V4SnO12 [C2, No. 5]
functional: r2SCAN meta-GGA
high-frequency relative permittivity: 3.78
ionic part of the relative permittivity: 4.51
RI: 1.94
birefringence Δn: 0.226
below-gap reflectance: 0.103
electronic polarizability: 28.8 Å³ per formula unit

Li4SeO5 [C2/c, No. 15]
functional: r2SCAN meta-GGA
high-frequency relative permittivity: 2.85
ionic part of the relative permittivity: 5.30
RI: 1.69
birefringence Δn: 0.070
below-gap reflectance: 0.066
electronic polarizability: 8.75 Å³ per formula unit

CsNH2SO3 [P2_1/c, No. 14]
functional: HSE06 hybrid DFT
high-frequency relative permittivity: 2.31
RI: 1.52
birefringence Δn: 0.016
below-gap reflectance: 0.043
electronic polarizability: 8.62 Å³ per formula unit

α-Cr2CaO4
functional: r2SCAN+U and HSE06
high-frequency relative permittivity: 3.96
ionic part of the relative permittivity: 5.56
RI: 1.99
birefringence Δn: 0.232
below-gap reflectance: 0.110
electronic polarizability: 9.72 Å³ per formula unit

Y3NaSiS7 [P6_3, No. 173]
functional: HSE06 hybrid DFT
high-frequency relative permittivity: 6.02
RI: 2.45
birefringence Δn: 0.031
below-gap reflectance: 0.177
electronic polarizability: 36.7 Å³ per formula unit

MnSiO3 [P21/c]
functional: r2SCAN+U and HSE06
high-frequency relative permittivity: 3.02
ionic part of the relative permittivity: 5.49
RI: 1.74
birefringence Δn: 0.032
below-gap reflectance: 0.073
electronic polarizability: 5.53 Å³ per formula unit
measured: MnSiO3 (rhodonite, P-1): refractive index 1.733 (at 589 nm), size of the birefringence 0.01

TiMg6O8 [Fm-3m, No. 225]
functional: r2SCAN meta-GGA
high-frequency relative permittivity: 3.31
ionic part of the relative permittivity: 8.63
RI: 1.82
birefringence Δn: 0.000
below-gap reflectance: 0.084
electronic polarizability: 15.5 Å³ per formula unit

PuSO7Te [P2_1/c, No. 14]
functional: r2SCAN+rVV10 and HSE06
high-frequency relative permittivity: 3.92
ionic part of the relative permittivity: 8.52
RI: 1.98
birefringence Δn: 0.213
below-gap reflectance: 0.108
electronic polarizability: 15.3 Å³ per formula unit

HgAs2 [P-3m1]
functional: r2SCAN and r2SCAN+rVV10
high-frequency relative permittivity: 12.7
ionic part of the relative permittivity: 0.07
RI: 3.57
birefringence Δn: 0.371
below-gap reflectance: 0.316
electronic polarizability: 15.3 Å³ per formula unit

Zn4SeS3 [P-43m]
functional: r2SCAN meta-GGA
high-frequency relative permittivity: 5.66
ionic part of the relative permittivity: 3.13
RI: 2.38
birefringence Δn: 0.000
below-gap reflectance: 0.166
electronic polarizability: 23.6 Å³ per formula unit

Gd3MnAlS7 [P63]
functional: HSE06 hybrid DFT
high-frequency relative permittivity: 6.36
RI: 2.52
birefringence Δn: 0.019
below-gap reflectance: 0.187
electronic polarizability: 38.9 Å³ per formula unit

Zr3Gd4O12 [P-1, No. 2]
functional: DFT (PBEsol)
high-frequency relative permittivity: 4.85
ionic part of the relative permittivity: 15.9
RI: 2.20
birefringence Δn: 0.054
below-gap reflectance: 0.141
electronic polarizability: 34.2 Å³ per formula unit

CuMg2Ca2P3 [P6_3/mmc, No. 194]
functional: HSE06 hybrid DFT
high-frequency relative permittivity: 7.97
RI: 2.82
birefringence Δn: 0.069
below-gap reflectance: 0.227
electronic polarizability: 27.0 Å³ per formula unit

As2SeS2 [P2_1/c, No. 14]
functional: r2SCAN and r2SCAN+rVV10
high-frequency relative permittivity: 8.29
ionic part of the relative permittivity: 3.55
RI: 2.88
birefringence Δn: 0.600
below-gap reflectance: 0.235
electronic polarizability: 20.4 Å³ per formula unit
measured: As2SeS2 (amorphous): refractive index 2.55 (at 1550 nm)

Al8CoZn3O16 [P-4m2, No. 115]
functional: HSE06 hybrid DFT
high-frequency relative permittivity: 3.18
RI: 1.78
birefringence Δn: 0.000
below-gap reflectance: 0.079
electronic polarizability: 26.6 Å³ per formula unit

FeSr2O3Br [P4/nmm, No. 129]
functional: HSE06 hybrid DFT
high-frequency relative permittivity: 3.98
RI: 2.00
birefringence Δn: 0.072
below-gap reflectance: 0.110
electronic polarizability: 13.9 Å³ per formula unit

MnNa2GeO4 [Pc, No. 7]
functional: HSE06 hybrid DFT
high-frequency relative permittivity: 2.75
RI: 1.66
birefringence Δn: 0.025
below-gap reflectance: 0.061
electronic polarizability: 9.74 Å³ per formula unit

TiPdF6 [R-3, No. 148]
functional: r2SCAN and HSE06
high-frequency relative permittivity: 2.75
ionic part of the relative permittivity: 4.50
RI: 1.66
birefringence Δn: 0.040
below-gap reflectance: 0.061
electronic polarizability: 9.51 Å³ per formula unit

ZnIn2Te2S2 [P1]
functional: HSE06 hybrid DFT
high-frequency relative permittivity: 6.88
RI: 2.62
birefringence Δn: 0.153
below-gap reflectance: 0.201
electronic polarizability: 31.5 Å³ per formula unit

WZrCa2O6 [P2_1/c, No. 14]
functional: r2SCAN+U and HSE06
high-frequency relative permittivity: 5.06
ionic part of the relative permittivity: 17.4
RI: 2.25
birefringence Δn: 0.062
below-gap reflectance: 0.148
electronic polarizability: 17.2 Å³ per formula unit

Co2ZnAgF8 [Cmmm, No. 65]
functional: r2SCAN+U and HSE06
high-frequency relative permittivity: 3.09
ionic part of the relative permittivity: 3.92
RI: 1.76
birefringence Δn: 0.157
below-gap reflectance: 0.076
electronic polarizability: 14.5 Å³ per formula unit

NiSi3P4 [I-42m, No. 121]
functional: HSE06 hybrid DFT
high-frequency relative permittivity: 13.8
RI: 3.71
birefringence Δn: 0.106
below-gap reflectance: 0.331
electronic polarizability: 26.8 Å³ per formula unit

ScY3O6 [Cmc2_1, No. 36]
functional: r2SCAN meta-GGA
high-frequency relative permittivity: 4.04
ionic part of the relative permittivity: 11.9
RI: 2.01
birefringence Δn: 0.056
below-gap reflectance: 0.112
electronic polarizability: 16.2 Å³ per formula unit

SnTa3(PO4)6 [R3]
functional: PBEsol+U
high-frequency relative permittivity: 3.42
ionic part of the relative permittivity: 7.35
RI: 1.85
birefringence Δn: 0.028
below-gap reflectance: 0.089
electronic polarizability: 52.0 Å³ per formula unit

half-Heusler MgLiAs
functional: HSE06 hybrid DFT
high-frequency relative permittivity: 6.95
RI: 2.64
birefringence Δn: 0.000
below-gap reflectance: 0.202
electronic polarizability: 9.29 Å³ per formula unit

TeSO5 [P-1]
functional: HSE06 hybrid DFT
high-frequency relative permittivity: 3.44
RI: 1.86
birefringence Δn: 0.163
below-gap reflectance: 0.090
electronic polarizability: 10.0 Å³ per formula unit

Na2B2O4(OH)4·6H2O [P-1, No. 2]
functional: r2SCAN and r2SCAN+rVV10
high-frequency relative permittivity: 2.23
ionic part of the relative permittivity: 2.81
RI: 1.49
birefringence Δn: 0.082
below-gap reflectance: 0.039
electronic polarizability: 19.3 Å³ per formula unit

NiMgO3 [R-3, No. 148]
functional: r2SCAN+U
high-frequency relative permittivity: 6.97
ionic part of the relative permittivity: 4.06
RI: 2.64
birefringence Δn: 0.399
below-gap reflectance: 0.203
electronic polarizability: 7.38 Å³ per formula unit

21R hexagonal perovskite Mn5Ca2Ba7O20
functional: HSE06 hybrid DFT
high-frequency relative permittivity: 4.06
RI: 2.01
birefringence Δn: 0.111
below-gap reflectance: 0.113
electronic polarizability: 60.6 Å³ per formula unit

Ag2BaSiSe3S [P1, No. 1]
functional: HSE06 hybrid DFT
high-frequency relative permittivity: 6.05
RI: 2.46
birefringence Δn: 0.186
below-gap reflectance: 0.178
electronic polarizability: 29.9 Å³ per formula unit

LaAsS3 [Pna21]
functional: HSE06 hybrid DFT
high-frequency relative permittivity: 7.49
RI: 2.74
birefringence Δn: 0.084
below-gap reflectance: 0.216
electronic polarizability: 19.5 Å³ per formula unit

6H-CdI2 [P3m1, No. 156]
functional: HSE06 hybrid DFT
high-frequency relative permittivity: 4.71
RI: 2.17
birefringence Δn: 0.175
below-gap reflectance: 0.136
electronic polarizability: 14.2 Å³ per formula unit
measured: CdI2 (phase not stated): electronic permittivity 4.3 (along c, infrared reflectivity), refractive index 2.7 (at 600 nm), size of the birefringence 0.3 (single crystal, at 400 nm, approximate, uniaxial negative, near absorption threshold)